Simulation summary

non-crystalline In-Zn oxide of metal composition In:Zn = 1:3, Zn atom (bonded to 4 O; 2.74 Å from the defect) at interstitial H (charge +1; as a hydroxyl; nearest metals Zn at 2.2 Å, Zn at 2.3 Å, Zn at 2.5 Å, Zn at 2.7 Å and Zn at 2.7 Å) by r2SCAN (remark: such values missed their lab check; a learned potential made the glass) -> ⁶⁷Zn C_Q 22.3 MHz, quadrupolar asymmetry parameter ηQ 0.47
amorphous Ga-Zn oxide (Ga:Zn = 1:2), Zn atom (bonded to 4 O; 3.69 Å from the defect) at interstitial H (charge -1; as H on metal; nearest metals Ga at 1.5 Å, Ga at 2.6 Å, Zn at 2.9 Å, Zn at 3.0 Å and Ga at 3.1 Å) by LAK on r²SCAN geometries (remark: such values missed their lab check; a learned potential made the glass; usually not the lowest form at this charge; includes a lasting rearrangement of the glass; the sign means little, as η is near 1) -> ⁶⁷Zn C_Q -16.9 MHz
amorphous Ga-Zn oxide (Ga:Zn = 1:5), Zn atom (bonded to 4 O at 1.94 to 2.06 Å) (the higher in coupling of 2 such), defect-free, quenched sample 4 by LAK on r²SCAN geometries (remark: such values missed their lab check; a learned potential made the glass; the sign means little, as η is near 1) -> ⁶⁷Zn C_Q 17.3 MHz
non-crystalline Ga-Zn oxide of metal composition Ga:Zn = 5:1, Zn atom (bonded to 4 O at 1.93 to 2.09 Å), quenched structure 7, no defects by r²SCAN with semicore states (remark: such values missed their lab check; a learned potential made the glass) -> ⁶⁷Zn C_Q 23.8 MHz
amorphous mixed oxide of indium, gallium and zinc in the atomic proportions 1:1:4, Zn atom (bonded to 5 O; 2.59 Å from the defect) at interstitial H (charge -1; as a hydroxyl; nearest metals Zn at 2.3 Å, Zn at 2.5 Å, Zn at 2.5 Å, Zn at 2.6 Å and Zn at 2.9 Å) by r2SCAN (remark: such values missed their lab check; a learned potential made the glass; metals trap two of the electrons, and in HSE06 such forms are almost never as stable as charge +1; includes a lasting rearrangement of the glass) -> ⁶⁷Zn C_Q 14.8 MHz, quadrupolar asymmetry parameter ηQ 0.25
amorphous mixed oxide of indium, gallium and zinc in the atomic proportions 2:1:3, Zn atom (bonded to 4 O; to 5 O without the defect; 2.85 Å from the defect) at an O vacancy holding two H (charge 0; as two H on metals; the missing O was bonded to 2 In and 2 Zn; nearest metals In at 2.2 Å, In at 2.2 Å, Zn at 2.4 Å, Zn at 3.1 Å and Zn at 3.1 Å) by r2SCAN (remark: such values missed their lab check; a learned potential made the glass) -> ⁶⁷Zn C_Q -17.0 MHz, quadrupolar asymmetry parameter ηQ 0.67
InGaZnO4 quenched into the amorphous state at 3 K ps⁻¹, Zn atom (bonded to 4 O; 2.66 Å from the defect) at an O vacancy (charge +2; the missing O was bonded to 1 In, 1 Ga and 1 Zn; nearest metals In at 2.1 Å, Ga at 2.4 Å, Zn at 2.7 Å, Ga at 3.6 Å and Ga at 3.7 Å) by r2SCAN (remark: such values missed their lab check; a learned potential made the glass; includes a lasting rearrangement of the glass) -> ⁶⁷Zn C_Q 36.8 MHz, quadrupolar asymmetry parameter ηQ 0.41
amorphous Ga-Zn oxide (Ga:Zn = 1:1), Zn atom (bonded to 4 O at 1.94 to 2.11 Å), defect-free, quenched sample 3 by LAK on r²SCAN geometries (remark: such values missed their lab check; a learned potential made the glass; the sign means little, as η is near 1) -> ⁶⁷Zn C_Q 29.1 MHz
non-crystalline In-Zn oxide of metal composition In:Zn = 1:2, Zn atom (bonded to 4 O; 3.32 Å from the defect) at an O vacancy holding one H (charge -1; as H on metal; the missing O was bonded to 4 Zn; nearest metals Zn at 1.7 Å, Zn at 1.7 Å, Zn at 1.9 Å, Zn at 2.3 Å and Zn at 3.2 Å) by r2SCAN (remark: such values missed their lab check; a learned potential made the glass; it may ionize in a larger cell; metals trap two of the electrons, and in HSE06 such forms are almost never as stable as charge +1; the sign means little, as η is near 1) -> ⁶⁷Zn C_Q -26.9 MHz, quadrupolar asymmetry parameter ηQ 0.96
amorphous In-Ga-Zn oxide (In:Ga:Zn = 5:1:6), Zn atom (bonded to 4 O; 3.92 Å from the defect) at an O vacancy with one H 3.2 Å away (charge -1; as H on metal; the missing O was bonded to 1 In, 1 Ga and 1 Zn; the metals nearest to the vacant site are In at 1.7 Å, In at 2.0 Å, In at 2.3 Å, Zn at 2.3 Å and Zn at 3.7 Å) by HSE06 on r²SCAN geometries (remark: such values missed their lab check; a learned potential made the glass; the structure isn't a minimum in HSE06; metals trap two of the electrons, and in HSE06 such forms are almost never as stable as charge +1) -> ⁶⁷Zn C_Q -19.2 MHz
non-crystalline Ga-Zn oxide of metal composition Ga:Zn = 2:1, Zn atom (bonded to 4 O; 3.44 Å from the defect) at interstitial H (charge -1; as H on metal; nearest metals Ga at 1.7 Å, Zn at 1.8 Å, Ga at 2.2 Å, Zn at 3.0 Å and Ga at 3.1 Å) by HSE06 on r²SCAN geometries (remark: such values missed their lab check; a learned potential made the glass; usually not the lowest form at this charge) -> ⁶⁷Zn C_Q 27.8 MHz
non-crystalline In-Zn oxide of metal composition In:Zn = 1:5, Zn atom (bonded to 4 O; 2.59 Å from the defect) at two interstitial H from a split H2 (charge 0; as one H on metal and a hydroxyl; the metals nearest to either H are Zn at 1.7 Å, Zn at 1.7 Å, Zn at 2.3 Å, Zn at 2.4 Å and Zn at 2.6 Å) by r2SCAN (remark: such values missed their lab check; a learned potential made the glass) -> ⁶⁷Zn C_Q 23.4 MHz, quadrupolar asymmetry parameter ηQ 0.70
amorphous mixed oxide of indium, gallium and zinc in the atomic proportions 1:2:1, Zn atom (bonded to 4 O; 3.54 Å from the defect) at interstitial H (charge -1; as a hydroxyl; nearest metals In at 2.6 Å, In at 2.6 Å, Ga at 2.7 Å, Ga at 2.8 Å and Ga at 3.0 Å) by LAK on r²SCAN geometries (remark: such values missed their lab check; a learned potential made the glass; metals trap two of the electrons, and in HSE06 such forms are almost never as stable as charge +1; includes a lasting rearrangement of the glass) -> ⁶⁷Zn C_Q 11.0 MHz
non-crystalline In-Zn oxide of metal composition In:Zn = 1:1, Zn atom (bonded to 4 O; 3.59 Å from the defect) at an O vacancy (charge +2; the missing O was bonded to 1 In and 2 Zn; nearest metals Zn at 2.0 Å, Zn at 2.1 Å, In at 2.2 Å, Zn at 3.4 Å and Zn at 3.6 Å) by LAK on r²SCAN geometries (remark: such values missed their lab check; a learned potential made the glass) -> ⁶⁷Zn C_Q -18.9 MHz
non-crystalline In-Zn oxide of metal composition In:Zn = 2:1, Zn atom (bonded to 4 O; 3.52 Å from the defect) at an O vacancy holding two H (charge +2; as one H on metal and a hydroxyl; the missing O was bonded to 4 In; nearest metals In at 1.9 Å, In at 2.4 Å, In at 2.5 Å, In at 2.9 Å and Zn at 3.5 Å) by r2SCAN (remark: such values missed their lab check; a learned potential made the glass) -> ⁶⁷Zn C_Q 10.4 MHz, quadrupolar asymmetry parameter ηQ 0.66
amorphous mixed oxide of indium, gallium and zinc in the atomic proportions 4:1:1, Zn atom (bonded to 4 O; 3.98 Å from the defect) at an O vacancy (charge +2; the missing O was bonded to 2 In and 1 Ga; nearest metals Ga at 2.2 Å, In at 2.3 Å, In at 2.4 Å, Zn at 3.0 Å and In at 3.0 Å) by r2SCAN (remark: such values missed their lab check; a learned potential made the glass; includes a lasting rearrangement of the glass) -> ⁶⁷Zn C_Q 15.2 MHz, quadrupolar asymmetry parameter ηQ 0.88
amorphous mixed oxide of indium, gallium and zinc in the atomic proportions 1:4:1, Zn atom (bonded to 4 O; 3.77 Å from the defect) at an O vacancy (charge 0; the missing O was bonded to 1 In and 2 Ga; nearest metals Ga at 1.8 Å, In at 1.8 Å, Ga at 2.6 Å, Ga at 3.3 Å and Ga at 3.3 Å) by r2SCAN (remark: such values missed their lab check; a learned potential made the glass) -> ⁶⁷Zn C_Q 26.1 MHz, quadrupolar asymmetry parameter ηQ 0.50
amorphous In-Ga-Zn oxide (In:Ga:Zn = 1:3:6), Zn atom (bonded to 4 O at 1.89 to 2.03 Å), defect-free, quenched sample 6 by r²SCAN with semicore states (remark: such values missed their lab check; a learned potential made the glass) -> ⁶⁷Zn C_Q 21.3 MHz
amorphous In-Ga-Zn oxide (In:Ga:Zn = 2:3:1), Zn atom (bonded to 4 O; 3.18 Å from the defect) at interstitial H (charge -1; as H on metal; nearest metals In at 2.0 Å, In at 2.0 Å, Ga at 2.6 Å, Zn at 3.2 Å and In at 3.3 Å) by LAK on r²SCAN geometries (remark: such values missed their lab check; a learned potential made the glass; usually not the lowest form at this charge) -> ⁶⁷Zn C_Q -21.8 MHz